Computed values

gaseous Sc(Me-amd)2(SiH3), Me-amd: N,N'-dimethylacetamidinate by ωB97X-D3(BJ) -> dipole moment 4.10 D
gaseous NbH2(SiHCl2)Cp2 by ωB97X-D3(BJ) -> dipole moment 6.21 D
gaseous RuH(CH2CHCH2)(cod), cod: 1,5-cyclooctadiene by ωB97X-D3(BJ) -> dipole moment 1.11 D
gaseous AsCl2(hmds), name: (bis(trimethylsilyl)amino)dichloroarsine by ωB97M-V without VV10//ωB97X-D3(BJ) -> dipole moment 3.34 D